DFT results

Crystal	Case	Method	Remark	Result
N vacancy with 2 H atoms added near the interface between Si3N4 and the polar faces of GaN	GaN(0001)/a-Si3N4, Ga face, interface 1, distance 5.1 Å into a-Si3N4	TASK	one site in one model; the passivant doesn't stay bonded at the defect; includes a wider rearrangement of the stack; the same calculation in HSE06 missed its lab check	(+3/+2) charge transition level above the VBM of GaN 1.04 eV; (+2/+1) charge transition level above the VBM of GaN 1.59 eV
interstitial H near the interface of HfO2 on GaN(0001)	1.1 Å into the amorphous HfO2 from interface 1, the Ga face, (0001), of GaN against HfO2, bonded to 1 O at charge +1, bonded to 1 Ga + 1 Hf at charge -1	hybrid DFT (HSE06)	one site in one model; one charge is only metastable; the H stays a proton, with its electrons on the stack's own atoms; this method missed its lab check	(+1/0) charge transition level above the VBM of GaN 5.36 eV; energy from the +1/0 defect transition level up to the GaN CBM -2.15 eV; Et − Ev (+1/0), a-HfO2 6.36 eV; separation between the amorphous HfO2 conduction-band edge and the +1/0 trap level, EC − Et -0.80 eV
complex of one nitrogen vacancy and 2 hydrogen atoms near the interface of Al2O3 on GaN(0001)	Al2O3/GaN interface 1, gallium-polar (0001) orientation of the GaN, 1.5 Å into the GaN	TASK	one site in one model; one charge is only metastable; an unsure charge correction; the same calculation in HSE06 missed its lab check	(-1/-3) charge transition level above the VBM of GaN 3.61 eV; (-2/-3) charge transition level above the VBM of GaN 3.46 eV
an O vacancy with added 2 H near the interface of SiO2 on the polar faces of GaN	1.4 Å into the amorphous SiO2 from interface 2, the N face, (000-1), of GaN against SiO2	HISS	one site in one model; a metastable level in HSE06; the same calculation in HSE06 missed its lab check	(+1/0) charge transition level above the VBM of GaN 2.21 eV
Al vacancy near the pseudomorphic Al0.25Ga0.75N/GaN(0001) interface	3.5 Å into the Al0.25Ga0.75N from interface 2, the N-face (000-1) of GaN against Al0.25Ga0.75N, site bonded to 4 N	hybrid DFT (HSE06)	one site in one model; this method missed its lab check	(0/-1) charge transition level above the VBM of GaN 1.37 eV; energy from the 0/-1 defect transition level up to the GaN CBM 1.84 eV; (0/-1) charge transition level above the VBM of Al0.25Ga0.75N 1.62 eV; energy from the 0/-1 defect transition level up to the Al0.25Ga0.75N CBM 2.10 eV; (-1/-2) charge transition level above the VBM of GaN 1.76 eV; energy from the -1/-2 defect transition level up to the GaN CBM 1.45 eV
interstitial H near the interface of Al2SiO5 on GaN(0001)	5.1 Å into the GaN from interface 2, the N face, (000-1), of GaN against Al2SiO5, bonded to 1 N at charge +1, bonded to 3 Ga at charge -1	hybrid DFT (HSE06)	one site in one model; a metastable level; this method missed its lab check	(0/-1) charge transition level above the VBM of GaN 1.98 eV; energy from the 0/-1 defect transition level up to the GaN CBM 1.23 eV; Et − Ev (0/-1), a-Al2SiO5 2.93 eV; separation between the amorphous Al2SiO5 conduction-band edge and the 0/-1 trap level, EC − Et 2.79 eV
a Ga vacancy near the interface of pseudomorphic Al0.5Ga0.5N on GaN(0001)	1.6 Å into the Al0.5Ga0.5N from interface 1, the Ga face, (0001), of GaN against Al0.5Ga0.5N, at a site bonded to 4 N	hybrid DFT (HSE06)	one site in one model; this method missed its lab check	(0/-1) charge transition level above the VBM of GaN 1.36 eV; energy from the 0/-1 defect transition level up to the GaN CBM 1.85 eV; (0/-1) charge transition level above the VBM of Al0.5Ga0.5N 1.69 eV; energy from the 0/-1 defect transition level up to the Al0.5Ga0.5N CBM 2.46 eV; (-1/-2) charge transition level above the VBM of GaN 1.74 eV; energy from the -1/-2 defect transition level up to the GaN CBM 1.47 eV